8-formula-unit perovskite SrTiO3 cell containing 1 Sc in place of Ti and 1 H on interstitial sites, lowest arrangement found, stress-free, space group P1, pseudocubic axes a ≤ b ≤ c, single domain at 0 K and fixed strain
functional: r2SCAN+rVV10 with PBEsol's Born charges and ε∞
remark: this method missed its lab check; a very soft mode makes the permittivity uncertain along one axis; the cell is polar, so this may be a frozen ferroelectric's response; omits the quantum motion that keeps real SrTiO3 non-polar
directionally averaged static relative permittivity εr: 268
static dielectric constant along a: 123
static dielectric tensor component εbb: 620
static dielectric constant along c: 60.9

B1 magnesium oxide, Li substituting for Mg, charge -1, no free-carrier scattering, 1e20 defects/cm³
functional: PBEsol (partly with r2SCAN force constants) + T-matrix and Boltzmann transport
remark: the same calculation in r2SCAN missed its lab check on dopants that give free carriers
average defect scattering rate of 2 THz phonons from mass contrast alone: 0.047 ns⁻¹
average defect scattering rate of 3 THz phonons from mass contrast alone: 0.24 ns⁻¹
average defect scattering rate of 4 THz phonons from mass contrast alone: 0.72 ns⁻¹
average defect scattering rate of 6 THz phonons from mass contrast alone: 3.4 ns⁻¹
average defect scattering rate of 8 THz phonons from mass contrast alone: 12 ns⁻¹
average defect scattering rate of 12 THz phonons from mass contrast alone: 16 ns⁻¹

ZrO2 in the tetragonal P42/nmc structure with Nb replacing 3.12% of the cations and N replacing 1.56% of the anions, stress-free, one quasi-random Zr31NbO63N cell
functional: r2SCAN
remark: the same calculation in r2SCAN+rVV10 missed its lab check
one third of the trace of the static dielectric tensor at fixed strain: 56.8
lowest eigenvalue of the clamped static dielectric tensor: 18.3
intermediate principal clamped static permittivity ε^S: 74.4
largest principal static εr at constant strain: 77.7

reactant adduct of the vapor-phase abstraction step NiCl2 + CH3 → NiCl + CH3Cl, doublet
functional: ωB97X-D3(BJ)
remark: spin-contaminated
Ni–Cl separation for the bond that undergoes scission in the reaction: 2.08 Å
bond order (Mayer) of the Ni–Cl bond broken on going from reactants to products: 1.01
d(C–Cl) for the bond formed by the reaction: 2.98 Å
MBO of the C–Cl bond that forms in the reaction: 0.06

alpha-quartz silica, F-B pair (F_O–B_Si), charge -1, spin 1/2, about C1 symmetry, nucleus: F with 1 B at 1.48 Å, part of the defect, 2.1 Å from the atom with the most spin
functional: HSE06
remark: this charge is never the stable one; in a test radical the isotropic part was over 25% off the all-electron value
principal fluorine-19 hyperfine coupling closest to zero: 908 MHz
principal fluorine-19 hyperfine coupling of intermediate magnitude: 909 MHz
largest-magnitude ¹⁹F HFC tensor principal component: 1269 MHz
core-polarization contribution to the isotropic ¹⁹F hyperfine constant: -63.6 MHz

β-silicon nitride, Au substituting for Si, charge 0, spin 1/2, about C1 symmetry
functional: HSE06
remark: the ground state is unsure
combined contribution of all gold atoms to the net spin magnetisation: 0.28 electrons
combined contribution of all nitrogen atoms to the net spin magnetisation: 0.69 electrons
combined contribution of all silicon atoms to the net spin magnetisation: 0.04 electrons

α-Al2O3 (space group R-3c), Sb on Al's site, charge -1, spin 1/2, about C3 symmetry, nucleus: O with 4 Al at 1.88 to 2.00 Å, 2.93 Å from the atom with the most spin, mean of 3 alike
functional: DD-PBE0 on HSE06 geometries
Fermi contact hyperfine coupling a_iso of ¹⁷O: -41.7 MHz
uniaxial hyperfine constant b of the oxygen-17 nucleus (A∥ = a + 2b): -4.97 MHz
¹⁷O quadrupolar coupling constant CQ: 2.33 MHz
Voronoi spin population of the atom: 0.051 electrons

free-standing (111) slab of monoclinic (P21/c) HfO2 with 5 cation layers, with 1 NH3 taken up on each face per 49 Å² cell
functional: r2SCAN+rVV10
remark: not checked against measurements; sensitive to the arrangement of H
abs. face-to-face vacuum-level offset: 0.00 eV
IE shift vs. bare film (from bulk Ev, avg. of both faces): -1.22 eV

oxidation of the Ge–H bond in Ge(OH)3-H by HO2⁻ in water, 3 further explicit waters, etchant at 1 mol/L, multistep oxidation
functional: r2SCAN-D4/SMD//B3LYP-D4
remark: this method missed its lab check; the change with temperature is unreliable; ωB97M-V's barriers for Ge and SiGe are far above those from measured etch rates
log₁₀(k_TST/s⁻¹) per bond (80 °C, [etchant] = 1 M): 5.0

CH3CCH2 adsorbed at the Al-terminated γ-TiAl(110) surface
functional: rev-vdW-DF2
net Bader charge of the adsorbate: -2.07 e
work function shift on adsorption at 1 adsorbate per 1.37 nm²: -0.31 eV
harmonic ν_max of the adsorbate: 2948 cm^-1

a-BN (sp²), one Xe atom, at one cell's bottleneck, in a ring of 7 B and 7 N atoms, centred 1.55 Å from the nearest atom of the undisturbed glass, closest contact Xe to B 2.44 Å, at the transition state
functional: r2SCAN+rVV10
remark: the glass is a bond-switching model; bonds of the glass change
highest harmonic frequency of the guest (host atoms fixed): 220 cm^-1
2nd highest harmonic vibrational wavenumber of the guest in the rigid glass: 150 cm^-1

amorphous InGaZnO4 (cooled at 270 K/ps), O atom (bonded to 1 Ga and 2 Zn; 3.46 Å from the defect) at an O vacancy (charge +2; the missing O was bonded to 3 In and 1 Zn; nearest metals In at 1.8 Å, Zn at 2.2 Å, In at 2.4 Å, In at 2.6 Å and Zn at 3.3 Å)
functional: LAK on r2SCAN geometries
remark: such values missed their lab check; a learned potential made the glass; includes a lasting rearrangement of the glass
¹⁷O C_Q: 4.56 MHz

the reaction SiH3SiH2SiH2* → SiH3SiH2* + SiH2* on Si-terminated TiSi(210) (axes b < c < a)
functional: harmonic transition-state theory on RPBE//rev-vdW-DF2
remark: an adsorbate has partly split
log10(k1/s⁻¹), forward step, T = 200 °C: 5.4
log10(k1/s⁻¹), forward step, T = 300 °C: 6.9
log10(k1/s⁻¹), forward step, T = 400 °C: 7.9

gas-phase electron-impact dissociative ionization AlCl(PH3) + e⁻ → Cl⁺ + Al(PH3) + 2e⁻
functional: PBE0-D3(BJ)//ωB97X-D3(BJ)
remark: not checked against measurements
0 K thermochemical threshold energy: 17.80 eV

bare NiSi (010) substrate (Pnma axes, b < a, c), surface Si atom (bonded to 4 Ni and Si, and to Cl of the adsorbate; level with the adsorbate-free surface's top heavy atom) beside intact adsorbed BCl3, coverage 0.89 per nm²
functional: r2SCAN+rVV10
remark: the thin slab distorts; the surface is metastable, as it has a lower form; at best metastable, as a reacted form is lower
smallest bonded Si–Ni distance: 2.26 Å
largest bonded Si–Ni distance: 2.38 Å
Si-Si bond distance: 2.46 Å
interatomic distance of the Si-Cl bond (substrate to adsorbate): 2.29 Å

diamond-cubic germanium, O at a substitutional site, net spin 0 μB at charge 0 and 1 μB at charge -1
functional: HISS
remark: it has rearranged away from the named sites; from an extrapolated curve; such barriers missed their lab check, and real ones can be far lower
classical thermal barrier for hole capture from the 1D configuration-coordinate model, starting charge state -1: 0.27 eV

Ni(acac) adsorbed on Si-terminated NiSi2(111), acac: acetylacetonate
functional: rev-vdW-DF2
longest intra-adsorbate C-O bond length: 1.44 Å

dissociation of adsorbed SiCl3N(CH3)2 into adsorbed N(CH3)2 and SiCl3 on the Si-terminated TaSi2(10-12) surface
functional: harmonic transition-state theory on rev-vdW-DF2
remark: this method missed its lab check on barriers
log10(k1/s⁻¹), forward step, T = 200 °C: 0.0
log10(k1/s⁻¹), forward step, T = 300 °C: 2.2
log10(k1/s⁻¹), forward step, T = 400 °C: 3.7
base-10 logarithm of the per-site reverse rate constant in s⁻¹ at 300 °C and unit coverages: -4.9
log10 of the probability of reaction per surface impingement from the gas at 300 °C: -9.7

dimerized Si(100)-(2×1) with one terminal Si-F bond per dimer atom, etch step (*O)2(*SiF)SiF + HF(g) → (*O)(*SiF)SiF2 + *OH (HF breaking the Si-O back bond; O inserted in two of its back bonds), 1.18 nm² cell
functional: r2SCAN+rVV10
zero-point vibrational energy (ZPVE) correction to the barrier height from the adsorbed state: -0.07 eV
ΔZPE (separated reactants → TS): -0.01 eV
ZPE correction to the reactant adsorption energy: 0.06 eV
ZPE correction to the reaction energy (separated reactants → product): 0.10 eV

AlN(0001) slab in which three of every four top aluminum atoms carry NH2 and the fourth carries NH3, reaction N-H* + Mo(MeCp)(CO)2(NO) → N-Mo(CO)2(NO)* + MeCpH (Mo(MeCp)(CO)2(NO) = dicarbonyl(methylcyclopentadienyl)(nitrosyl)molybdenum), 1.00 nm² cell, gas at 10 Pa
functional: transition-state theory on r2SCAN+rVV10
remark: this method missed its lab check on sticking probabilities; a higher saddle may lie on the way; the polar slab has an unscreened field; with estimated vibrations
log10 of the net turnover frequency in s⁻¹ at 150 °C, neglecting competing reactions: -28.0
log10 of the net turnover frequency in s⁻¹ at 250 °C, neglecting competing reactions: -22.9
log10 of the net turnover frequency in s⁻¹ at 350 °C, neglecting competing reactions: -19.3
log10 of the net turnover frequency in s⁻¹ at 450 °C, neglecting competing reactions: -16.8

gas-phase dissociative ionization e⁻ + SnMe2F → SnMeF + CH3⁺ + 2 e⁻
functional: r2SCAN-D4//ωB97X-D3(BJ)
remark: not checked against measurements
0 K thermochemical threshold energy: 11.42 eV

amorphous indium gallium zinc oxide with an atomic ratio of In:Ga:Zn = 2:2:1, O atom (bonded to 1 In and 2 Ga; 3.73 Å from the defect) at interstitial H (charge -1; as a hydroxyl; nearest metals In at 2.6 Å, Ga at 2.7 Å, In at 2.8 Å, In at 2.9 Å and In at 2.9 Å)
functional: LAK on r2SCAN geometries
remark: such values missed their lab check; a learned potential made the glass; the structure isn't a minimum in HSE06; metals trap two of the electrons, and in HSE06 such forms are almost never as stable as charge +1; includes a lasting rearrangement of the glass
¹⁷O C_Q: -2.63 MHz

clean (100) surface of NiO, etch step Cl2(g) → 2 Cl (each on 1 Ni) (Cl2 breaking its Cl-Cl bond), 1.38 nm² cell
functional: HSE06-D3(BJ)//r2SCAN+rVV10
remark: not checked against measurements; no Hubbard U
energy of reaction, separated reactants to product: -0.30 eV

gas-phase electron-impact dissociative ionization PtI4 + e⁻ → I⁺ + PtI3 + 2e⁻
functional: r2SCAN-D4//ωB97X-D3(BJ)
remark: not checked against measurements; includes a large, rough spin-orbit shift
0 K thermochemical threshold energy: 11.75 eV

gas-phase dissociative electron attachment e⁻ + GaF3(NHMe2) → GaF2(NHMe2) + F⁻
functional: ωB97M-V//ωB97X-D3(BJ)
remark: not checked against measurements
0 K thermochemical threshold energy: 2.32 eV

the aqueous half-reaction [AsO2(OH)2]⁻ + 2 H⁺ + 2 e⁻ ⇌ [AsO(OH)2]⁻ + H2O
functional: ωB97M-V/SMD//B3LYP-D4 with 12 explicit outer waters
remark: the method's mean absolute error on like measurements is 0.19 V
E° vs SHE: 0.28 V

clean (110) surface of tungsten, reaction HfCl4 → HfCl3* + Cl* at a full inhibitor layer of CF3COOH (bound by CF3COOH → C2OF3* + O* + ½ H2; 3.4 per nm²), less one molecule per cell,, 1.48 nm² cell
functional: r2SCAN+rVV10
remark: not checked against measurements
reaction energy with the products still adsorbed, referenced to the separated reactants: -2.15 eV

reaction HCl* → Cl* + H* on Sc/Si-terminated ScSi(010) (axes c < a < b)
functional: rev-vdW-DF2
remark: this method missed its lab check; probably too high; no saddle, as the path falls straight to the products; a reactant or product has no intact minimum
apparent activation energy along the proposed path, relative to the reactant in the gas phase: -0.54 eV

crystalline GaAs (F-43m) containing 6.25 Se_As impurities per hundred As sites (1.4×10²¹ cm⁻³), periodic array of neutral dopants, at the undoped r2SCAN lattice, no spin-orbit coupling
functional: LAK on r2SCAN geometries
remark: not checked against measurements; the Fermi level is uncertain; the sampled k-points may miss some valleys
electron Fermi energy referenced to the conduction band edge: 0.755 eV

zinc-blende gallium arsenide (space group F-43m), gallium–arsenic divacancy (V_Ga–V_As), charge -1, spin 1/2, about Cs symmetry, nucleus: As with 4 Ga at 2.44 to 2.49 Å, 2.47 Å from the atom with the most spin, mean of 2 alike
functional: HSE06
remark: this charge is never the stable one; the sign means little, as η is near 1
⁷⁵As nuclear quadrupole coupling constant: 31.9 MHz
EFG asymmetry parameter η: 1

the gas-phase reaction WF6 + Si(OSiH3)3 → WF5 + SiF(OSiH3)3, second reactant: a molecular model of an E′ centre, which is a threefold Si with an unpaired electron; surface modeled: silica
functional: PW6B95-D3(BJ)//ωB97X-D3(BJ)
remark: not checked against measurements; strong spin-orbit coupling is left out
H(TS) − H(separated reactants) at 298 K on the doublet (S = 1/2) surface: -22.8 kJ mol⁻¹

a-In-Zn-O (cation ratio In:Zn = 1:3), O atom (bonded to 1 In and 3 Zn; 3.07 Å from the defect) at an O vacancy holding one H (charge +1; as H on metal; the missing O was bonded to 1 In and 3 Zn; nearest metals Zn at 1.7 Å, In at 2.1 Å, Zn at 2.2 Å, Zn at 2.5 Å and Zn at 3.1 Å)
functional: LAK on r2SCAN geometries
remark: such values missed their lab check; a learned potential made the glass
¹⁷O C_Q: 1.75 MHz